Calculated properties

| crystal | space group | case | method | remark | result |
|---|---|---|---|---|---|
| strontium boride | Pm-3m, No. 221 | - | DFT (r2SCAN) | - | atomic volume 10.5 Å³/atom |
| Sr4Hf3TiO12(0 0 1) surface | Im-3m, No. 229 | - | r2SCAN+rVV10 | - | specific surface energy 1.41 J/m² |
| Pd2Pt8Zn | C2/m | - | RPBE | - | energy of hydrogen adsorption with the revised Perdew–Burke–Ernzerhof (RPBE) functional -0.43 eV |
| TaNi2Te2(0 0 1) surface | Pnma, No. 62 | non-spin-polarized | r2SCAN+rVV10 | - | work function Φ 4.46 eV |
| NiAl8W7O32 | C2, No. 5 | - | r2SCAN+U | the magnetic order is undecided | maximum on-site magnetic moment 1.67 μB; saturation magnetisation μ_0M_s 0.00 T; E(lowest non-FM order) − E(FM) 0.0 meV per magnetic atom |
| Pt5AgSi | P4/mmm | (112) surface | DFT-PBEsol | - | work function Φ 5.43 eV |
| Mg2Ag5Sn(0 4 1) surface | Pbam, No. 55 | - | DFT (r2SCAN) | - | work function Φ 4.25 eV |
| YRh2Si2 | I4/mmm | - | DFT (r2SCAN) | - | rms Fermi velocity 5.14 10⁵ m/s; ω_p,a 3.76 eV; plasma frequency ω_p along b 3.76 eV; c-axis plasma frequency 5.31 eV |
| Co3CuAl4 | P4/mmm, No. 123 | - | DFT (r2SCAN) | - | atomic volume 11.8 Å³/atom |
| KCuHfTe3 | Cmcm | - | r2SCAN+rVV10 | - | atomic volume 28.6 Å³/atom |
| Nb3VSe6 | P6_322, No. 182 | - | DFT (r2SCAN) | - | volumetric mass density 6.56 g/cm3; formation energy with respect to competing phases -24 meV/atom; cohesive energy 5.02 eV atom⁻¹; electronic density of states at the Fermi level N(E_F) 0.07 per eV per atom |
| WSiO5 | Pnma, No. 62 | - | DFT (r2SCAN) | - | volumetric mass density 4.83 g/cm3; formation energy with respect to competing phases 53 meV/atom; cohesive energy 6.40 eV atom⁻¹ |